DFT results

## PtZr3S6Se2 [R-3m]
MACE-MPA-0+D3(BJ) (machine-learned potential) results
ΔE_f: -1.13 eV/atom